Calculated properties

When the (100) surface of LaNiRuGe2 (I-4m2) (6.1 Å film) is calculated with DFT-PBEsol, the density of states within about 0.2 eV of the Fermi level is 0.546 states/eV per atom.
We ran DFT-HSE06 on the (110) surface of Pt3Ni5 (P4/mmm) (3.8 Å film) (remark: doubtful) and found that its density of states within about 0.2 eV of the Fermi level is 0.334 states/eV per atom.
We ran MGGAC on a (010) film of Hf3Pd2NiGaAl2 (about 12 Å thick ({10-10} on the underlying hexagonal axes), with Au for the outermost Pd) and found that its density of states within about 0.2 eV of the Fermi level is 0.502 states/eV per atom.
We ran DFT-PBEsol on CaSc4Pd5 (P4/mmm) and found that its density of states within about 0.2 eV of the Fermi level is 0.573 states/eV per atom.
When a (100) slab of MnCu2Zn6 intermetallic (C2/m) (10.5 Å thick film) is calculated with DFT-PBEsol (remark: not the ground state), the density of states within about 0.2 eV of the Fermi level is 0.430 states/eV per atom, the spin polarisation near the Fermi level is -27.84 % and the largest spin moment on one atom is 3.098 μB.
When ScSbSe (P4/nmm) is calculated with SCAN+rVV10, the density of states within about 0.2 eV of the Fermi level is 0.426 states/eV per atom.
We ran DFT-r2SCAN on alpha″-Fe8N(101) (12.4 Å thick film) and found that its density of states within about 0.2 eV of the Fermi level is 0.524 states/eV per atom, its spin polarisation near the Fermi level is -50.62 % and its largest spin moment on one atom is 3.098 μB.
We ran DFT-HSE06 on Pt6NiZn2 (Fmmm) and found that its density of states within about 0.2 eV of the Fermi level is 0.500 states/eV per atom.